Calculated properties

## HfCp(NMe2)3 adsorbed on bare Si(100), with buckled dimers (p(2×2)), coverage 0.85 per nm², intact
rev-vdW-DF2//r²SCAN+rVV10 results
remark: the same calculation in r2SCAN+rVV10 missed its lab check; partly dissociated, with a bond stretched by over 18%
adsorption energy (negative if bound): -2.90 eV

## Mo(N(CH3)2)4 adsorbed on Mo(110) precovered with 11.4 H per nm², 1.75 nm² cell
r²SCAN+rVV10//rev-vdW-DF2 results
remark: the same calculation in rev-vdW-DF2 missed its lab check on clean surfaces
adsorption energy (negative if bound): -3.31 eV

## Si2Cl6 adsorbed on hydroxylated wurtzite ZnO(10-10), with 3.0 terminal OH, 3.0 bridging OH and 3.0 H2O per nm², coverage 0.75 per nm², intact
HSE06-D3//r²SCAN+rVV10 results
remark: not checked against measurements; at best metastable, as a reacted form is lower in r2SCAN+rVV10; a bond of the surface opens
adsorption energy (negative if bound): -1.37 eV

## SiH2Br2 adsorbed on the W(110) surface
RPBE//rev-vdW-DF2 results
remark: the same calculation in rev-vdW-DF2 missed its lab check; some starts fell apart, so it may be short-lived
adsorption energy (negative if bound): -1.83 eV
formation energy (against HBr(g), SiH4(g) and H2(g)): -3.21 eV

## O2 adsorbed on Ru(0001) precovered with 1.3 dmpd per nm², 1.59 nm² cell, dmpd: 2,4-dimethylpentadienyl
RPBE//rev-vdW-DF2 results
remark: the same calculation in rev-vdW-DF2 missed its lab check on clean surfaces; an adsorbed state may be short-lived; only a state on top of the layer, and a chemisorbed one may have been missed
adsorption energy (negative if bound): -0.04 eV

## OH adsorbed on amorphous SiO2 with 4.1 Si-CH3 per nm², coverage 0.69 per nm², intact
RPBE-D3//r²SCAN+rVV10 results
remark: not checked against measurements; one small patch, and a learned potential made the glass; at best metastable, as a reacted form is lower in r2SCAN+rVV10; a bond of the surface opens
adsorption energy (negative if bound): -1.46 eV

## NiCp(NO) adsorbed on Ni/Si-terminated NiSi(111)
RPBE//rev-vdW-DF2 results
remark: the same calculation in rev-vdW-DF2 missed its lab check
adsorption energy (negative if bound): -1.33 eV
formation energy (against Ni(s), CH4(g), NH3(g), H2O(g) and H2(g)): 8.27 eV

## MoCl5 adsorbate on a hydroxylated monoclinic HfO2(-111) surface with terminal and bridging OH coverages of 2.3 and 2.3 per nm², respectively, coverage 0.76 per nm², intact
ωB97M-V//r²SCAN+rVV10 results
remark: not checked against measurements; partly dissociated, with a bond stretched by over 18%; a bond of the surface opens
adsorption energy (negative if bound): -3.41 eV

## RhCl(CO)2 on Si/Rh(111) at an Si precoverage of 9.9 atoms/nm², 1.01 nm² cell
r²SCAN+rVV10//rev-vdW-DF2 results
remark: the same calculation in rev-vdW-DF2 missed its lab check on clean surfaces; a pose with a barely broken bond is lower; an adsorbed state may be short-lived; it may split as it lands; the slab's lower magnetic state isn't used
adsorption energy (negative if bound): -3.79 eV
change in adsorption energy from the clean surface (positive if weaker): 0.35 eV

## Ta(NtBu)(NEt2)3 adsorbed on bare cubic TaN(100), distorted, coverage 0.43 per nm², intact
vdW-DF2 results
remark: the same calculation in r2SCAN+rVV10 missed its lab check; the clean slab has a lower form in this method; the thin slab distorts; the surface is metastable, as it has a lower form
adsorption energy (negative if bound): -1.98 eV

## SiH2Cl2 adsorbed on Si0.5Ge0.5(100)-(2×1), with one Cl on each dimer atom, coverage 0.82 per nm², intact
rev-vdW-DF2//r²SCAN+rVV10 results
remark: not checked against measurements; one random arrangement of the alloy
adsorption energy (negative if bound): -0.22 eV

## adsorbed Al(CH3CH(CH2)CH3)2F on the Al–Rh-terminated (110) surface of RhAl
r²SCAN+rVV10//rev-vdW-DF2 results
remark: the same calculation in rev-vdW-DF2 missed its lab check
adsorption energy (negative if bound): -2.40 eV
formation energy (against Al(s), CH4(g), HF(g) and H2(g)): 2.02 eV

## SiH3N(CH3)2 on a C54 TiSi2(131) surface terminated by both Si and Ti atoms (indexed with a < b < c)
optB88-vdW//rev-vdW-DF2 results
remark: the same calculation in rev-vdW-DF2 missed its lab check; some starts fell apart, so it may be short-lived
adsorption energy (negative if bound): -1.78 eV
formation energy (against CH4(g), NH3(g), SiH4(g) and H2(g)): -0.20 eV

## I2* on Al-terminated Al3Ta(110)
rev-vdW-DF2 results
remark: this method missed its lab check; some starts fell apart, so it may be short-lived
adsorption energy (negative if bound): -1.47 eV
formation energy (against HI(g) and H2(g)): -1.45 eV

## H2O adsorbed on a fluorinated α-Al2O3(0001) surface bearing 5.1 terminal F/nm² and 5.1 bridging F/nm², coverage 0.73 per nm², intact
r²SCAN+rVV10 results
remark: not checked against measurements; a bond of the surface opens
adsorption energy (negative if bound): -1.46 eV

## adsorbed CO on Si-terminated CoSi2(111) carrying 8.1 pre-adsorbed O per nm², 1.12 nm² cell
optB88-vdW//rev-vdW-DF2 results
remark: the same calculation in rev-vdW-DF2 missed its lab check on clean surfaces; the surface itself rearranges; the layer rearranges into a lower form than its reference; the layer has a lower arrangement that the search missed; the search may have missed a lower arrangement of the layer; may include a further rebuilding of the surface
adsorption energy (negative if bound): -1.13 eV
change in adsorption energy from the clean surface (positive if weaker): 0.31 eV